We ran r²SCAN on an O atom (bonded to 2 In and 2 Ga; 3.30 Å from the defect) at interstitial H (charge -1; as H on metal; nearest metals In at 1.8 Å, In at 2.1 Å, Zn at 2.9 Å, In at 3.4 Å and In at 3.5 Å) in underdense amorphous InGaZnO4 of density 5.53 g/cm³ (remark: such values missed their lab check; a learned potential made the glass; usually not the lowest form at this charge) and found that its C_Q(¹⁷O) is 2.71 MHz and its asymmetry parameter of the nuclear quadrupole interaction is 0.79.